Task: estimate the r²SCAN+rVV10 result for ZnPtRhHf (space group I-4m2).
Answer: D(E) averaged from about 0.4 eV below to about 0.4 eV above E_F 0.276 states/eV per atom

Q: What does DFT-HSE06 give for Ta2VTiHfC5 (space group Pm)?
A: The D(E) averaged from about 0.4 eV below to about 0.4 eV above E_F is 0.242 states/eV per atom and the mixing enthalpy with respect to R3m Ti2VTa2C5 and R3m Hf2VTa2C5 is 14.72 meV per atom.

Task: estimate the DFT-PBEsol result for As substituting for Bi in BaAgBi (space group P-6m2) (12.5% As).
Answer: D(E) averaged from about 0.4 eV below to about 0.4 eV above E_F 0.271 states/eV per atom

Q: What does r²SCAN+rVV10 give for ScY2MgC (space group P4/mmm)?
A: The D(E) averaged from about 0.4 eV below to about 0.4 eV above E_F is 0.835 states/eV per atom.

Q: What does DFT-HSE06 give for a Zr-for-Nb substitution (ZrNb) (site 6 of 6) in SnPtNb14 (space group Cmmm) (with 7.14% zirconium)?
A: The D(E) averaged from about 0.4 eV below to about 0.4 eV above E_F is 0.820 states/eV per atom.

Q: What does r²SCAN+rVV10 give for a neutral O interstitial in WB2 (space group R-3m) (36-atom cell)?
A: The D(E) averaged from about 0.4 eV below to about 0.4 eV above E_F is 0.178 states/eV per atom.

Task: estimate the DFT-r2SCAN result for La8Ga6AlTl (space group Fmm2).
Answer: D(E) averaged from about 0.4 eV below to about 0.4 eV above E_F 0.909 states/eV per atom and mixing enthalpy with respect to Pmm2 La4Ga3Al and Pmm2 La4Ga3Tl 0.822 meV per atom

Q: What does DFT-r2SCAN give for Ge substituting for Cu in La2Cu2O5 (space group Pbam) (1 in 8)?
A: The D(E) averaged from about 0.4 eV below to about 0.4 eV above E_F is 0.185 states/eV per atom.

Q: What does DFT-HSE06 give for Ga2Sr2Ge (space group C2/m)?
A: The D(E) averaged from about 0.4 eV below to about 0.4 eV above E_F is 0.287 states/eV per atom.

Task: estimate the DFT-r2SCAN result for a Zn-for-Si substitution (ZnSi) in pentacopper silicide (Cu5Si) (space group Cm) (1 out of 6).
Answer: D(E) averaged from about 0.4 eV below to about 0.4 eV above E_F 0.276 states/eV per atom

Task: estimate the DFT-r2SCAN result for a Sn-for-Bi substitution (SnBi) in Bi2PtNiO8 (space group P2/m) (1 out of 4).
Answer: D(E) averaged from about 0.4 eV below to about 0.4 eV above E_F 0.302 states/eV per atom, spin polarization around the Fermi energy 10.70 %, total magnetization of the cell 3.228 Bohr magnetons and largest local magnetic moment (spin contribution) 1.342 Bohr magnetons

Task: estimate the DFT-HSE06 result for an Al-for-Pb substitution (AlPb) in plumbic oxide (PbO2) (space group Pnma) (1 out of 8).
Answer: D(E) averaged from about 0.4 eV below to about 0.4 eV above E_F 0.420 states/eV per atom

Task: estimate the rev-vdW-DF2 result for SrCa3Rh (space group R-3m).
Answer: D(E) averaged from about 0.4 eV below to about 0.4 eV above E_F 0.727 states/eV per atom

Q: What does DFT-HSE06 give for Ga6Nd (space group P4/nbm)?
A: The D(E) averaged from about 0.4 eV below to about 0.4 eV above E_F is 0.170 states/eV per atom, the spin polarization around the Fermi energy is 2.46 % and the largest local magnetic moment (spin contribution) is 3.044 Bohr magnetons.

Task: estimate the OFR2 result for CaC2-type yttrium dicarbide.
Answer: D(E) averaged from about 0.4 eV below to about 0.4 eV above E_F 0.264 states/eV per atom

Q: What does DFT-PBEsol give for a neutral Hf vacancy (VHf) in Cu2TiHfGe4 (space group P4mm) (supercell of 32 atoms)?
A: The D(E) averaged from about 0.4 eV below to about 0.4 eV above E_F is 0.425 states/eV per atom.

Q: What does DFT-r2SCAN give for a Nb-for-Si substitution (NbSi) in dizirconium silicide (Zr2Si) (space group I4/mcm) (1 out of 8)?
A: The D(E) averaged from about 0.4 eV below to about 0.4 eV above E_F is 0.682 states/eV per atom.

Task: estimate the DFT-r2SCAN result for a neutral Ca vacancy (17-fold site) in Ca3Mg3In8 (space group C2/m) (28-atom cell).
Answer: D(E) averaged from about 0.4 eV below to about 0.4 eV above E_F 0.326 states/eV per atom

Q: What does DFT-PBEsol give for a S-for-Se substitution (SSe) in Sc3SiSe2 (space group Immm) (with 10% sulfur)?
A: The D(E) averaged from about 0.4 eV below to about 0.4 eV above E_F is 0.335 states/eV per atom.

Task: estimate the rev-vdW-DF2 result for a P-for-C substitution (PC) (site 1 of 2) in Ti5ZrC6 (space group C2/m) (1 out of 18).
Answer: D(E) averaged from about 0.4 eV below to about 0.4 eV above E_F 0.189 states/eV per atom

Task: estimate the DFT-PBEsol result for AuY2P2O (space group C2/m).
Answer: D(E) averaged from about 0.4 eV below to about 0.4 eV above E_F 0.110 states/eV per atom

Task: estimate the DFT-r2SCAN result for Bi4BaO6Cl2 (space group I4/mmm).
Answer: D(E) averaged from about 0.4 eV below to about 0.4 eV above E_F 0.115 states/eV per atom

Task: estimate the DFT-r2SCAN result for Au5Pt5Ba2 (space group Pmmm).
Answer: D(E) averaged from about 0.4 eV below to about 0.4 eV above E_F 0.427 states/eV per atom

Q: What does WC give for a sheet of TaSn3S6Se2?
A: The D(E) averaged from about 0.4 eV below to about 0.4 eV above E_F is 0.174 states/eV per atom.

Task: estimate the DFT (LDA) result for AlNi2CuTe4 (space group I-4).
Answer: D(E) averaged from about 0.4 eV below to about 0.4 eV above E_F 0.760 states/eV per atom

Task: estimate the DFT-r2SCAN result for a neutral Se vacancy (VSe) (site 2 of 2) in Y8C3Se4O (space group R-3m) (supercell of 32 atoms).
Answer: D(E) averaged from about 0.4 eV below to about 0.4 eV above E_F 0.307 states/eV per atom

Q: What does AM05 give for Al2AgV (space group P4/mmm)?
A: The D(E) averaged from about 0.4 eV below to about 0.4 eV above E_F is 0.508 states/eV per atom.

Task: estimate the DFT-PBEsol result for SnCu3 (space group P63/mmc).
Answer: D(E) averaged from about 0.4 eV below to about 0.4 eV above E_F 0.262 states/eV per atom

Task: estimate the r²SCAN+rVV10 result for a Co-for-Mn substitution (CoMn) in Pd2PtMn (space group P4/mmm) (1 out of 8).
Answer: D(E) averaged from about 0.4 eV below to about 0.4 eV above E_F 0.754 states/eV per atom, spin polarization around the Fermi energy -13.38 %, total magnetization of the cell 37.15 Bohr magnetons and largest local magnetic moment (spin contribution) 4.209 Bohr magnetons

Q: What does DFT-r2SCAN give for a neutral Zr vacancy (14-fold site) in Zr5AgIn3 (space group P63/mcm) (36-atom cell)?
A: The D(E) averaged from about 0.4 eV below to about 0.4 eV above E_F is 0.800 states/eV per atom.

Q: What does DFT-r2SCAN give for a neutral Y vacancy (VY) (site 3 of 3) in Y5SiSe5 (space group P-1) (supercell of 33 atoms) (remark: doubtful: the average over energy may be far from the value at the Fermi level itself, and can even change the other way)?
A: The D(E) averaged from about 0.4 eV below to about 0.4 eV above E_F is 0.110 states/eV per atom.

Task: estimate the DFT-PBEsol result for a neutral O vacancy (VO) (next to 1 Cr, 4 Mg and 1 Ni) in NiCrMg6O8 (space group P4/mmm) (supercell of 32 atoms).
Answer: D(E) averaged from about 0.4 eV below to about 0.4 eV above E_F 0.167 states/eV per atom, spin polarization around the Fermi energy -19.07 %, total magnetization of the cell 9.129 Bohr magnetons and largest local magnetic moment (spin contribution) 3.030 Bohr magnetons